Simulation summary

NaFe4In5Mo6O32 (P1) by r2SCAN+U -> formation energy -1.84 eV atom⁻¹
Ca2Gd2O5 (Pbam) by r2SCAN -> formation energy -3.43 eV atom⁻¹
RuB3 (Pmm2, no. 25) by r2SCAN -> calculated Eg 0.00 eV
Hf2MoO6 (P-1) by r2SCAN+U (remark: the magnetic order is undecided) -> largest atom-resolved magnetic moment 1.15 μ_B, magnetization 0.23 T, energy of the lowest non-ferromagnetic order relative to the ferromagnetic state 0.0 meV per magnetic atom
NbNa2SbO6 (R3, no. 146) by r2SCAN -> V/N 12.9 Å³ per atom
CrMoTaC (P4/nmm, no. 129) by r2SCAN -> V/N 12.8 Å³ per atom
Ag2CdSiS4 (Pmn21) by r2SCAN+rVV10 -> V/N 21.9 Å³ per atom
SrYCuFeO5 (P4mm), couplings: orders-hse06, transition: Néel, kelvin: 300 by HSE06 fit to orders, Monte Carlo (remark: classical, and 686 K with the quantum factor) -> Néel temperature TN from a fit to HSE06 energies of magnetic orderings 311 K
UAgSmO5 (P-1, no. 2) by r2SCAN (remark: 4f moments left out) -> magnetic moment per atom 0.00 μB/atom
Os2BaO6 (P-31m, no. 162) by r2SCAN -> crystal density 7.43 g/cm3, energy relative to the most stable decomposition products 36 meV/atom, cohesive energy per atom 5.59 eV atom⁻¹
FeMn2S3(001) surface (I-4m2, no. 119) by r2SCAN -> surface energy per unit area 0.68 J/m²
AlFe3Ti2 (P63/mmc, no. 194), double counting: fixed, bands: pbesol, kelvin: 600 by PBEsol+DMFT at 600 K with a fixed double counting, paramagnetic -> charge gap of the paramagnetic DMFT solution 0.0 eV, DMFT mass enhancement 1/Z 2.42, γ per formula unit (DMFT) 101.3 mJ/(mol K²), maximum persistent local moment μ_loc (one Cartesian component, paramagnetic DMFT) 0.98 μ_B, largest equal-time local moment along one axis in DMFT 1.99 μ_B
SnGeC (P-3, no. 147) by r2SCAN -> magnetic moment per atom 0.00 μB/atom
Ti3Fe3BeSi2 (P-62m) by r2SCAN -> G-modulus 97 GPa, Young's modulus (Y) 235 GPa
GdAsO3 (P63/mmc, no. 194) by r2SCAN -> energy lowering from the most stable collinear to a spiral spin structure 0.4 meV per magnetic atom
Y3B2 (P-6m2, no. 187) by r2SCAN (remark: the magnetic order is undecided) -> magnetic moment per atom 0.14 μB/atom
CuBiBaF7 (P21/c, no. 14) by r2SCAN -> formation energy -2.87 eV atom⁻¹
W2P5 (Pnma, no. 62), no spin by r2SCAN+rVV10 -> formation energy -0.26 eV atom⁻¹
Sn8MgCs6 (Pa-3, no. 205) by r2SCAN -> V/N 52.3 Å³ per atom
RuMg3O5 (Pmmm, no. 47) by r2SCAN (remark: the magnetic order is undecided) -> largest atom-resolved magnetic moment 1.16 μ_B, magnetization 0.22 T, absolute DOS spin polarization at EF 100 %, energy of the lowest non-ferromagnetic order relative to the ferromagnetic state 0.0 meV per magnetic atom
Au2SbSe3 (P-1, no. 2), no spin by r2SCAN+rVV10 -> formation energy -0.11 eV atom⁻¹
YAlO3 (Imma) by AFQMC on cohesion (against r2SCAN) -> AFQMC correction to the cohesive energy 0.04 eV atom⁻¹
Rh2CoSb (I4/mmm) by r2SCAN -> crystal density 11.02 g/cm3, energy relative to the most stable decomposition products 46 meV/atom, cohesive energy per atom 4.78 eV atom⁻¹, electronic DOS g(EF) 0.30 per eV per atom
ZnMo2O7 (P-1) by r2SCAN -> formation energy -1.94 eV atom⁻¹
HfScY2La3BaO12 (P1, no. 1) by the RPA on formation and cohesion (on r2SCAN's orbitals) -> random-phase-approximation (RPA) formation energy -3.72 eV atom⁻¹
Bi2RuO5 (C2/c) by r2SCAN+rVV10 -> largest atom-resolved magnetic moment 1.02 μ_B, magnetization 0.00 T, energy of the lowest non-ferromagnetic order relative to the ferromagnetic state -7 meV per magnetic atom
Zr2TaFe6 (P-3m1) by PBEsol -> magnetic moment per atom 0.94 μB/atom
Fe8BeMg3O16 (P63mc, no. 186) by r2SCAN -> largest atom-resolved magnetic moment 3.88 μ_B, magnetization 0.81 T, energy of the lowest non-ferromagnetic order relative to the ferromagnetic state -206 meV per magnetic atom
TaTiBaNaO6(110) surface (F-43m, no. 216) by r2SCAN -> surface energy per unit area 1.23 J/m²
Co3ZrGe3 (P21/m, no. 11), no spin by r2SCAN -> V/N 14.9 Å³ per atom
Cd2Zn3O5 (Cmc21) by r2SCAN -> formation energy -1.46 eV atom⁻¹
OsTc5Re3Ge (Pm, no. 6) by r2SCAN -> compression modulus 332 GPa